Calculated properties

| crystal | space group | functional | magnetic moment [μB/atom] |
|---|---|---|---|
| Lu₆TeO₁₂ | R-3 | r2SCAN meta-GGA | 0.0 |
| D019 MoRh₃ | P6₃/mmc | r2SCAN meta-GGA | 0.0 |
| Sb₃S₂Cl₅ | I-43m | r2SCAN meta-GGA | 0.0 |
| CuTi2O5 | Cc | r2SCAN+U | 0.0 |